Computed values

formula  symmetry  case  method  remark  result
InGaZnO4 with an amorphous structure  -  Zn atom (neighbours O at 1.93, 1.95, 1.97 and 2.11 Å; nearest metal Ga at 2.87 Å; 2.52 Å from the defect) at interstitial H (charge +1; as a hydroxyl; nearest metals Zn at 2.5 Å, Zn at 2.5 Å, In at 2.6 Å, In at 2.8 Å and In at 3.1 Å)  DFT (r2SCAN)  such values missed their lab check; a learned potential made the glass; includes a lasting rearrangement of the glass; the sign means little, as η is near 1  QCC C_Q for Zn-67 20.3 MHz; quadrupole asymmetry parameter η 0.87
isolated Mo⁰–Re⁰ atom pair  -  lowest electronic state found, unrestricted calculation  scalar-relativistic r2SCAN  -  N↑ − N↓ at 1 Å separation 1; N↑ − N↓ at 1.1 Å separation 1; N↑ − N↓ at 1.2 Å separation 1; N↑ − N↓ at 1.3 Å separation 1; N↑ − N↓ at 1.4 Å separation 1; N↑ − N↓ at 1.5 Å separation 1
dissociation of SiCl2(NiPr2) into SiCl(NiPr2) and Cl in the gas phase  -  -  r2SCAN-D4//ωB97X-D3(BJ)  not checked against measurements  bond dissociation energy at 0 K 2.99 eV
Si(100)-(2×1), with one H on each dimer atom  -  band of the Si-H stretch of SiH bonded to three Si (one mode per cell) at the reacting site before the step Si-H* + SiMe3(NMe2) → Si-SiMe3* + HNMe2, 1.2 nm² cell  r2SCAN+rVV10  -  vibrational frequency in the harmonic approximation 2156 cm-1; anharmonic frequency (Morse estimate) 2075 cm-1; harmonic wavenumber after deuteration (H → D) 1551 cm-1
the bcc Mo(110) / about 7 Å of melt-quenched MoO2 / bcc W(110) junction  -  the lowest in energy of 3 small samples, listed from the bottom up, strained by up to 0.3%, close-packed rows parallel  LDA + Landauer transport  the same calculation in r2SCAN missed its lab check on sharp joins of pure metals; a learned potential made the glass; the film has reacted with the leads; its magnetic state is unsure  RA product 5.71 fΩ m²; electron reflection coefficient R (mean), bottom Mo side incidence 87.4 %; average electron reflection coefficient, incident from the top W 84.1 %; Landauer–Büttiker conductance per unit area 0.1502 ×10¹⁵ S/m²
hydrogenated amorphous silicon carbide (a-SiC:H, 42 at.% H, Si40C44H60 cell)  -  reaction Si-Si + NH3 → Si-NH2 + H-Si of one molecule with one Si-Si bond, at one 2.33 Å bond picked as typical, with the attacked Si bonded to 1 H, 1 C and 2 Si, and the leaving Si to 3 C and 1 Si at angles of 99°, 103° and 114° to the bond, with the molecule beside it, before it reacts  r2SCAN+rVV10  the glass is a bond-switching model; other bonds change too  Bader charge on the attacked Si atom 0.92 e; leaving Si Bader charge 1.88 e; Bader charge of the molecule-derived N -1.20 e; Bader charge of the transferred hydrogen 0.39 e
amorphous phase of In-Ga-Zn-O with 2:1:1 cation stoichiometry  -  O atom (of a hydroxyl; neighbours Ga at 2.12 Å (which has 6 O), In at 2.18 Å (6 O), In at 2.33 Å (6 O); H at 0.978 Å; 0.98 Å from the defect) at interstitial H (charge +1; as a hydroxyl; nearest metals In at 2.6 Å, In at 2.8 Å, Ga at 2.8 Å, In at 2.9 Å and Ga at 3.1 Å), spectral broadening 1 eV, measured ZnO peak used as the energy calibration standard  LAK with a full core hole on r2SCAN geometries  not checked against measurements; a learned potential made the glass  X-ray absorption cross section at the single peak of the oxygen K edge 1.50 Mb
the gas-phase dissociation Rh(EtCp)(C2H4) → Rh(C2H4) + EtCp  -  -  B2GP-PLYP-D3(BJ)//ωB97X-D3(BJ)  not checked against measurements  bond dissociation energy at 0 K 3.58 eV
Ge-Si bond oxidation by H2O2 + HF in water (SiGe, cluster model GeH2(SiH3)-SiH3)  -  concerted oxidation pathway, 3 extra explicit waters, 1 mol L⁻¹ pre-associated etchant  PBE0-D3(BJ)/SMD//B3LYP-D4  this method missed its lab check; the change with temperature is unreliable; ωB97M-V's barriers for Ge and SiGe are far above those from measured etch rates  log10 k (Eyring, per bond, k in s⁻¹, 80 °C, 1 M preassociated etchant) -4.8
aqueous-phase ligand substitution [Zn(H2O)6]²⁺ + HS⁻ → [Zn(HS)(H2O)4]⁺ + 2 H2O  -  ligand, in any protonation state: sulfide  LC-ωPBE-D3(BJ)/SMD//B3LYP-D4 with no outer waters  the same calculation in ωB97M-V/SMD missed its lab check; the method's mean absolute error on like measurements is 8.8 log units  log K for binding at 25 °C 15.2
amorphous-phase Al2O3, θ(F) = 7.2 nm⁻²  -  reaction Al(C2H5)2* + F* → Al vacancy + AlF(C2H5)2(g) at a top Al atom (originally bonded to 2 O and 2 F), in-plane supercell area: 1.11 nm2  HSE06-D3(BJ)//r2SCAN+rVV10  not checked against measurements; a state may be metastable; one patch of a glass that a learned potential made; the surface is metastable, as it has a lower form  E_des of the etch product 2.89 eV
m-HfO2(001)/a-SiO2 heterostructure  -  O atom (bonded to 1 Si at 1.66 Å and 2 Hf at 2.18 to 2.26 Å; 2.1 Å from the defect's centre; 0.1 Å into the amorphous SiO2 from the interface) at an O vacancy (charge +2; 0.5 Å into the monoclinic HfO2 from the interface) in a stack  hybrid DFT (HSE06)  one small model of the interface; atoms move off their sites  IAO-derived net atomic charge q(O) in the ground state -0.88 e
clean Co(0001)  -  reaction [C6H5N]H* + CoCp2 → [C6H5N]Co(C5H5)* + CpH (CoCp2 = bis(cyclopentadienyl)cobalt) at a full inhibitor layer of aniline (bound by aniline → C6H6N* + ½ H2; 2.0 per nm²), 1.47 nm² periodic slab model  optB88-vdW//r2SCAN+rVV10  not checked against measurements  overall reaction energy, separated reactants to separated products -0.14 eV
amorphous phase of In-Ga-Zn-O with 4:2:3 cation stoichiometry  -  O atom (neighbours In at 2.05 Å (which has 4 O), In at 2.07 Å (6 O), In at 2.10 Å (5 O); 2.6 Å from the defect) at an O vacancy (charge 0; the missing O was bonded to 1 In, 1 Ga and 1 Zn; nearest metals Ga at 1.5 Å, Zn at 1.6 Å, In at 2.1 Å, In at 3.2 Å and In at 3.4 Å)  HSE06 on r2SCAN geometries  such values missed their lab check; a learned potential made the glass  ¹⁷O quadrupole coupling C_Q (eQV_zz/h) 4.99 MHz; quadrupole asymmetry parameter η 0.13
HfSi  Pnma  randomly placed Hf atoms on Si sites, 6.2 per 100 lattice sites, or 12% of the Si sites  r2SCAN on PBEsol geometries  -  Fermi-level DOS per atom 0.45 states/(eV atom)
single oxygen vacancy with an added NH unit near the amorphous HfO2/amorphous In2O3 heterointerface  -  1.0 Å from interface 1 on the amorphous HfO2 side  hybrid DFT (HSE06)  one site in one model; the passivant doesn't stay bonded at the defect; this method missed its lab check  (+1/0) charge transition level above the a-In2O3 VBM 1.63 eV
the reaction Al(CH3)ClI* → Al(CH3)Cl* + I* on Al/Sc-terminated Al3Sc(111)  -  -  RPBE//rev-vdW-DF2  this method puts whole depositions too far uphill  ΔE_rxn (species adsorbed separately) -0.19 eV
rutile SnO2  P42/mnm  vacancy of O, in its lowest form at each charge  hybrid DFT (HSE06)  the supercell may bias an open shell's anisotropy; not checked against measurements  ε(+1/0) − E_VBM at ΔV/V = -1.5% (hydrostatic) 2.446 eV; ε(+1/0) − E_VBM at ΔV/V = +1.5% (hydrostatic) 2.476 eV; defect level E(+1/0) − Ev, (001) biaxial strain of +2% 2.389 eV; defect level E(+1/0) − Ev, uniaxially stressed along [100] to -1% strain 2.472 eV; defect level E(+1/0) − Ev, uniaxially stressed along [100] to +1% strain 2.466 eV
gas-phase dissociation MgEt(OH)⁻ → MgEt⁻ + OH  -  -  ωB97M-V//ωB97X-D3(BJ)  not checked against measurements  dissociation energy D_0 3.96 eV
the product complex of the gas-phase protolysis Rh(C2H4)2(acac) + HCl → Rh(C2H4)2Cl + Hacac  -  singlet; Hacac: acetylacetone (enol), acac: acetylacetonate  r2SCAN-D4//ωB97X-D3(BJ)  not checked against measurements  enthalpy minus the summed enthalpies of the isolated reactants, all at 298 K -41.9 kJ mol⁻¹
the gas-phase oxidative addition Mo(CO)5 + CH3OH → MoH(CH3O)(CO)5  -  -  ωB97M-V//ωB97X-D3(BJ)  -  Eckart κ(T) for the highest transition state at T = 100 °C 2.5; Eckart κ(T) for the highest transition state at T = 200 °C 1.7; Eckart κ(T) for the highest transition state at T = 300 °C 1.4; Eckart κ(T) for the highest transition state at T = 400 °C 1.3
wurtzite aluminum nitride  P6_3mc  O_N-V_N associate, charge -1, spin 1/2, about Cs symmetry, nucleus: Al with 3 N at 1.92 to 1.93 Å and 1 Al at 2.61 Å, 2.61 Å from the atom with the most spin  hybrid DFT (HSE06)  the isotropic part lacks core polarization  ²⁷Al isotropic hyperfine coupling constant -40.5 MHz; axial hyperfine coupling constant b of ²⁷Al with A∥ = a + 2b 2.10 MHz
gas-phase dissociation SnMe(CF3) → SnMe + CF3  -  -  r2SCAN-D4//ωB97X-D3(BJ)  not checked against measurements  bond dissociation energy at 0 K 2.28 eV
HfO2:Ce in the polar orthorhombic phase at 6.25% cation substitution, the dopants filling adjacent (010) cation planes in turn  -  stress-free conditions, Hf30Ce2O64 computational cell, 32 formula units reversing polarization by the lowest-barrier unconstrained path located  r2SCAN+rVV10  -  volume per cation site at the transition state 33.40 Å³; calculated band gap (at the transition state) 2.47 eV
antipolar orthorhombic (Pbca) HfO2 with Si on 12.5% of the cation sites, with the dopants clustered on neighbouring sites  -  Hf28Si4O64 supercell, cell shape and volume relaxed to zero stress  r2SCAN+rVV10  -  volume per cation site 32.16 Å³
BO on Mo(111)  -  -  rev-vdW-DF2  -  Bader net charge Q_ads -1.08 e; ΔΦ (after minus before adsorption) at one adsorbate per 1.2 nm² 0.11 eV; ω_max of the adsorbate (harmonic) 1044 cm-1
beta-silicon nitride  -  P_Si-V_Si associate, Cs-symmetric defect, net charge -3  RPBE at r2SCAN's lattice  further local modes may be missing  defect bond length d_P-N (shortest) 1.511 angstrom
gas-phase reaction Sb(NiPr2)3 → Sb(NiPr2)2 + NiPr2  -  -  ωB97M(2)//PBE0-D3(BJ)  not checked against measurements  bond dissociation enthalpy (BDE) at 298 K 205.8 kJ mol⁻¹
clean GaAs(110) surface  -  surface Ga atom (bonded to 3 As, and to Cl of the adsorbate; 0.3 Å below the adsorbate-free surface's top heavy atom) beside reacted HCl (split into Cl (on Ga) and H (on As)), surface concentration Γ = 0.74 nm⁻²  r2SCAN ΔSCF on r2SCAN+rVV10 geometries  its lab check passed, but had no case like this; other products may be lower  Ga 2p3/2 core-level shift with respect to the substrate line -0.26 eV; Ga 2p3/2 core-level shift excluding final-state screening, relative to the same line of the substrate -0.62 eV; core-hole screening contribution to the Ga 2p3/2 BE shift relative to the substrate signal 0.36 eV
niobium cluster containing 3 atoms, supported on tungsten(110)  -  most stable isomer lying flat on the surface  r2SCAN+rVV10  -  shortest Nb-Nb distance in the cluster 2.76 angstrom; shortest distance to a surface W atom 2.54 angstrom; net Bader charge of the cluster 0.88 e; Hirshfeld-partitioned net spin moment on the supported cluster 0.0 μB; energy to detach the cluster from the support with its shape held frozen (positive if bound) 14.90 eV
the gas-phase dissociative ionization e⁻ + BiH → Bi + H⁺ + 2 e⁻  -  -  r2SCAN-D4//ωB97X-D3(BJ)  not checked against measurements  thermochemical threshold Eth(0 K) 15.83 eV
amorphous In-Ga oxide (In:Ga = 1:1)  -  Ga atom (bonded to 4 O; 3.95 Å from the defect) at an O vacancy (charge +2; the missing O was bonded to 2 In and 1 Ga; nearest metals In at 2.2 Å, In at 2.4 Å, Ga at 2.8 Å, Ga at 3.1 Å and Ga at 3.4 Å)  LAK on r2SCAN geometries  such values missed their lab check; a learned potential made the glass; includes a lasting rearrangement of the glass  quadrupole interaction constant C_Q of the ⁷¹Ga nucleus 17.7 MHz